{"formula": "LaTaO4", "sg": "Cmc21", "case": "C substituting for O (site 1 of 4), 6.25% C", "xc": "PBEsol", "net magnetic moment of the simulation cell (spin only) [Bohr magnetons]": 2, "maximum local spin moment [Bohr magnetons]": 0.974}
{"formula": "Mo5Se8Te2", "case": "neutral Te vacancy (site 2 of 2) in a sheet, 30-atom cell", "xc": "WC", "remark": "doubtful", "IP [eV]": 5.17}
{"formula": "MgSc₅Se₆", "sg": "C2/m", "case": "neutral vacant selenium site (Vac_Se) (site 2 of 2), 36-atom cell", "xc": "HSE06", "DOS near E_F (about ±0.4 eV) [states/eV per atom]": 0.444}
{"formula": "LaCuHf₂N₄", "sg": "Cmcm", "case": "barium on the lanthanum site (Ba_La), 1 in 6", "xc": "vdW-DF-C09", "remark": "doubtful: it includes the strain energy of another functional's geometry", "substitution energy E_sub [eV]": 2.39}
{"formula": "Pd₅CuIn₄(110)", "sg": "P4/mmm", "case": "4.5 Å film", "xc": "SOGGA", "remark": "doubtful: it includes the strain energy of another functional's geometry", "specific surface energy [J m-2]": 1.19}
{"formula": "Cu7Ge", "sg": "Fm-3m", "case": "Sn substituting for Ge, 1 in 4", "xc": "PET-OMat-S (machine-learned potential)", "substitution energy E_sub [eV]": 0.25}
{"formula": "Hf₃TaSe₈", "sg": "P-3m1", "xc": "LDA", "DOS near E_F (about ±0.4 eV) [states/eV per atom]": 0.266}
{"formula": "Sc₄TiIn₅(110)", "sg": "P4/mmm", "case": "8.8 Å film", "xc": "HISS", "remark": "doubtful: it includes the strain energy of another functional's geometry", "specific surface energy [J m-2]": 1.13}
{"formula": "D019 WCo₃", "sg": "P6₃/mmc", "case": "yttrium on the tungsten site (Y_W), 1 in 6", "xc": "PBEsol", "lattice parameter a [Å]": 5.085, "lattice constant c [Å]": 4.082, "average distance from the impurity site to the 12 nearest atoms [Å]": 2.618, "relative variation of the volume per atom [%]": 2.484}
{"formula": "Ba₂AgSi", "sg": "R3m", "xc": "PBEsol", "computed VBM–CBM gap [eV]": 0.00}
{"formula": "Ti4C2SSe", "sg": "P-6m2", "xc": "PBEsol", "E_f [eV per atom]": -1.29}
{"formula": "ordered BaS₀.₂Se₀.₈(100)", "sg": "Immm", "case": "9.2 Å film", "xc": "HSE06", "nearest-neighbor distance averaged over all atoms [Å]": 3.111, "film thickness measured between the outermost atomic centers [Å]": 6.862, "shortest interatomic distance [Å]": 3.013}